First-principles data

compound  symmetry  method  remark  maximum atomic magnetic moment μ_max [μ_B]  saturation magnetic polarisation J_s [T]  energy advantage of parallel spin alignment over the best alternative arrangement [meV per magnetic atom]
LiVO(AsO4)  Pnma  r2SCAN+U  -  0.72  0.00  -2
rhombohedral TaAl₃₁O₄₈  R3  r²SCAN  the magnetic order is undecided  0.78  0.03  0.0